First-principles data

r²SCAN+rVV10 predicts that Be1 K1 Te3 V1 (P2₁/m) has a computed bandgap energy of 0.35 eV.
DFT-HSE06 gives K3TlIn2Br6 (C2/m) a computed bandgap energy of 3.51 eV.
DFT-HSE06 predicts that Ac2 Ba1 N5 Np1 (Immm) has a computed bandgap energy of 1.39 eV.
DFT-HSE06 predicts that H1 N3 Th2 (P3m1) has a computed bandgap energy of 2.50 eV.